Calculations on a (11-1) slab of V3CoNi2Si3 in P21/c with r2SCAN meta-GGA yield a surface energy of 2.53 J/m2.
Calculations on Sr2MoO4 in Cmce with r2SCAN+U yield a net magnetic moment of 0.00 μB/atom.
Calculations on a (12-32) slab of rhombohedral LAO in R-3c with r2SCAN meta-GGA yield a surface energy of 1.57 J/m2.
With r2SCAN meta-GGA, we obtain for CmCo3B2 in P6/mmm a shear modulus of 129 GPa and a Young's modulus of 320 GPa.